At the DD-PBE0 on HSE06 geometries level, the carbon self-interstitial complexed with a sulfur atom occupying a carbon lattice site in 4H-SiC [P6$_3$mc, no. 186] (4H polytype, charge +1, spin 1/2, on the hexagonal site of C, about C1 symmetry, nucleus: C with 1 C at 1.42 Å and 3 Si at 1.81 to 1.87 Å, 1.42 Å from the atom with the most spin) shows a carbon-13 contact hyperfine coupling of -6.79 MHz, a b(¹³C) (where A∥ = a + 2b) of 8.52 MHz and a spin density integrated over the atom's Voronoi cell of 0.089 electrons.